DFT results

Q: What does HISS give for orthorhombic Cu1 Zn7 Zr8 (Cmmm, No. 65) (mid pair)?
A: The density of electronic states g(E) within roughly 0.4 eV on either side of the Fermi level is 0.442 states/eV per atom.

Q: What does mBEEF give for the (110) cubic Co1 Pt1 Zn2 surface (Fm-3m, No. 225) (10.4 Å slab) (remark: doubtful: it includes the strain energy of another functional's geometry)?
A: The surface energy is 0.73 J/m².

Task: estimate the r²SCAN result for the (11-20) rhombohedral Cu3 Ir1 surface (R-3m, No. 166) (3.9 Å slab).
Answer: average nearest-neighbour interatomic distance 2.443 Å, z_max − z_min of the slab's atomic positions 2.442 Å and minimum atomic pair distance r_min 2.390 Å

Task: estimate the r²SCAN result for Cl substituting for S in CuAlSTe (I212121) (1 in 8).
Answer: lattice parameter a 5.777 Å, unit-cell edge length b 5.792 Å, c 11.08 Å, mean distance between the dopant and its 4 nearest neighbours 2.845 Å and ΔV/V (per-atom volumes) 2.483 %

Q: What does r²SCAN give for cubic Cu4 Sc1 Sn1 (F-43m, No. 216)?
A: The density of electronic states g(E) within roughly 0.4 eV on either side of the Fermi level is 0.554 states/eV per atom.

Task: estimate the r²SCAN result for HfV2WN2 (P4mm).
Answer: calculated band-gap energy 0.00 eV

Q: What does r²SCAN give for Mo substituting for Cr in CrPt5 (Amm2) (1 in 6)?
A: The energy of substitution is -0.39 eV.

Task: estimate the r²SCAN result for AlVNb2O8 (Cm).
Answer: crystallographic density Dx 4.421 g cm⁻³, average nearest-neighbour interatomic distance 1.879 Å, lattice parameter a 12.37 Å, unit-cell edge length b 3.792 Å, c 6.582 Å and β angle of the conventional unit cell 107.7 deg

Q: What does r²SCAN+D3(BJ) give for a neutral sulfur antisite on the molybdenum site (SMo) (next to 5 S and 1 Se) in monoclinic Mo3 S7 Se1 Ti1 (Pm, No. 6) (24 atoms/cell)?
A: The average outward displacement of the defect's nearest neighbors is 0.045 Å and the largest displacement of a host atom is 0.221 Å.

Q: What does HSE03 give for tetragonal B1 Ni2 (I4/mcm, No. 140)?
A: The density of electronic states g(E) within roughly 0.4 eV on either side of the Fermi level is 0.408 states/eV per atom.

Q: What does GGA-PBEsol give for the (11-20) surface of Zr2CS MAX phase (P63/mmc) (6.8 Å film)?
A: The surface energy is 2.48 J/m².

Task: estimate the G0W0+BSE result for orthorhombic Cd1 Cl2 S1 Sn1 (Cmcm, No. 63).
Answer: n_BSE(589 nm) 2.445

Q: What does r²SCAN give for a neutral Sb vacancy in Sn2Sb2Se5 (P-3m1) (36-atom cell, from the pure elements) (remark: doubtful: it includes the strain energy of another functional's geometry)?
A: The formation enthalpy is 0.79 eV.

Task: estimate the LDA result for a neutral Al vacancy in Sc2GaAlN4 (I-4) (32-atom cell, from the pure elements) (remark: doubtful: it includes the strain energy of another functional's geometry).
Answer: formation enthalpy 9.60 eV

Task: estimate the LDA result for the (110) orthorhombic Al8 Co3 Cu2 surface (Cmmm, No. 65) (19.6 Å slab).
Answer: calculated band-gap energy 0.00 eV

Task: estimate the HISS result for the (101) tetragonal In5 Mg4 Zn1 surface (P4/mmm, No. 123) (12.6 Å slab) (remark: doubtful: it includes the strain energy of another functional's geometry).
Answer: surface energy 0.65 J/m²

Task: estimate the r²SCAN result for a neutral Al-on-Sr antisite in Sr2Pt4AlSi3 (P-4m2) (30-atom cell).
Answer: density of electronic states g(E) within roughly 0.4 eV on either side of the Fermi level 0.438 states/eV per atom

Task: estimate the r²SCAN result for Cu substituting for Cr in C15 NbCr2 (Fd-3m) (1 in 16).
Answer: energy of substitution 0.37 eV

Q: What does HSE give for Rb substituting for Cs (site 2 of 3) in Cs3KS2 (P-4m2) (1 in 12) (remark: doubtful: it includes the strain energy of another functional's geometry)?
A: The energy of substitution is -0.01 eV.

Q: What does PBEsol+DMFT give for L21 MnCo2Ge?
A: The largest long-lived d-shell local moment in the paramagnetic state is 3.401 μ_B and the largest instantaneous d-electron local moment is 3.580 μ_B.

Q: What does PBEsol+SOC give for Li substituting for Fe in Fe (Fm-3m) (1 in 27) (remark: doubtful: the cells may be in different spin or electronic states, so their differences needn't come from the stated change)?
A: The total spin moment per cell is 7.283 μ_B.

Q: What does r²SCAN+SOC give for a tantalum-for-vanadium substitution (Ta_V) in tetragonal Nb6 Pd1 V1 (I4/mmm, No. 139) (1/4 substitution)?
A: The density of electronic states g(E) within roughly 0.4 eV on either side of the Fermi level is 0.966 states/eV per atom.

Q: What does r²SCAN give for a (101) film of Fe6Co2N (about 8 Å thick (on the ordered crystal's own axes), with Cu for the outermost Co)?
A: The density of electronic states g(E) within roughly 0.2 eV on either side of the Fermi level is 0.511 states/eV per atom, the spin polarization around the Fermi energy is -42.47 % and the largest local magnetic moment (spin contribution) is 2.883 μ_B.

Q: What does r²SCAN give for the (110) tetragonal Rh8 Ta1 surface (I4/mmm, No. 139) (11.4 Å slab)?
A: The average nearest-neighbour interatomic distance is 2.669 Å, the z_max − z_min of the slab's atomic positions is 9.464 Å and the minimum atomic pair distance r_min is 2.653 Å.